compound  symmetry  method  result
La5Ga4  C2/m  r2SCAN  resistivity times mean free path along worst axis 46.6 ×10⁻¹⁶ Ω m²
CaAg2PbCl8  P2/m  r2SCAN+rVV10  net spin moment (with spin-orbit coupling) 0.44 μB per formula unit
C20H31N8O11V3Zn2  P1  r2SCAN+rVV10  bulk over shear modulus 2.29; longitudinal sound speed 3.99 km/s; transverse sound speed 2.10 km/s; mean sound speed 2.35 km/s; Debye temperature 331 K; minimum lattice thermal conductivity 1.0 W/(m K)
Ni3PdSe8  C2/m  HSE06  calculated band gap 0.00 eV
Mg5Pt4Sn  P4/mmm  r2SCAN  elastic constant (C11) 195 GPa; elastic constant (C12) 42.6 GPa; elastic constant (C13) 75.1 GPa; elastic constant (C33) 124 GPa; elastic constant (C44) 14.2 GPa; elastic constant (C66) 53.8 GPa
PdCrPaO6  P-31c  r2SCAN  sizes of spin moments (with spin-orbit coupling, Cr) 2.30 μB
Na2RuO3  C2/c  r2SCAN  formation energy -1.53 eV/atom
SrPtGeO5  C2/c  r2SCAN  hole mass (along c) 0.68 m_e; hole mass (along b) 8.4 m_e; hole mass (normal to the bc plane) 14 m_e